GdLaPt4 (space group F-43m, No. 216)
functional: PBEsol
maximum site-projected spin moment: 6.755 μ_B

CaCuO12V4 (space group P-1, No. 2), -0.75% equibiaxial strain in (001)
functional: PBE
maximum site-projected spin moment: 0.589 μ_B
energy difference ΔE with respect to the unstrained lattice: 0.575 meV atom⁻¹
mean in-plane stress σ∥ (positive = tensile): -0.513 GPa

Al2Cr2O9Sb2 (space group Pbam, No. 55)
functional: r2SCAN
maximum site-projected spin moment: 2.820 μ_B

Bi2FeLaO6 (space group R3, No. 146), under an applied pressure of 10 GPa
functional: PBEsol
maximum site-projected spin moment: 3.895 μ_B

MgHg2CoO4 (space group Cm)
functional: HSEsol
maximum site-projected spin moment: 2.437 μ_B

FeGe2O7Sr2 (space group P-42_1m, No. 113)
functional: r2SCAN
maximum site-projected spin moment: 3.600 μ_B

NiO6Pb3Rh (space group R-3c, No. 167)
functional: r2SCAN
maximum site-projected spin moment: 1.550 μ_B

CrCsF7Rb2 (space group P4/mbm, No. 127)
functional: PBE+U
maximum site-projected spin moment: 2.000 μ_B

Na4HgCrO5 (space group Cmcm)
functional: PBE+U
maximum site-projected spin moment: 2.090 μ_B

Al12Mg16Ni (space group R3m, No. 160)
functional: PBE
maximum site-projected spin moment: 0.000 μ_B

Eu13Mn4Hg7 (space group R3m)
functional: PBE+U
maximum site-projected spin moment: 6.830 μ_B

Cr2F9PbTl (space group C2/c, No. 15)
functional: PBE+U
maximum site-projected spin moment: 2.910 μ_B

MgCoO2 (space group Pmmm), on the lattice of CdCoO2
functional: PBE
maximum site-projected spin moment: 2.499 μ_B

Li3Ni4O8Sn (space group P-1, No. 2)
functional: r2SCAN
maximum site-projected spin moment: 1.650 μ_B

Sr2RuTaO6 (space group P4/mmm), +1.6% biaxial strain in the (001) plane
functional: HSE03
maximum site-projected spin moment: 0.819 μ_B

F7MnNa2Tl (space group Ima2, No. 46)
functional: PBE+U
maximum site-projected spin moment: 4.630 μ_B

δ-iron selenide
functional: HSE03
maximum site-projected spin moment: 3.506 μ_B

Li2MnO2 (space group Immm, No. 71)
functional: r2SCAN
remark: not the ground state; doubtful: the run may have ended in a false, metastable or unconverged electronic or spin state
maximum site-projected spin moment: 2.573 μ_B

FeO3Sb (space group R3c, No. 161), +1% equibiaxial strain in (0001)
functional: revTPSS
maximum site-projected spin moment: 3.770 μ_B

CaMn2Si4O12 (space group C2)
functional: r2SCAN+rVV10
remark: doubtful: differences from other cells or methods may come from unequal k-meshes, smearings or other settings
maximum site-projected spin moment: 3.287 μ_B

AsCo2Cu2 (space group P2, No. 3)
functional: PBE
maximum site-projected spin moment: 1.050 μ_B

SrCaTiMnO6 (space group Pmmm), +0.75% biaxial strain in the (001) plane
functional: RPBE
maximum site-projected spin moment: 2.603 μ_B

Mn3CuV4O12 (space group R-3)
functional: PBE+U
maximum site-projected spin moment: 4.110 μ_B

Sc2V3BiO9 (space group Cmc21)
functional: PBE+U
maximum site-projected spin moment: 1.850 μ_B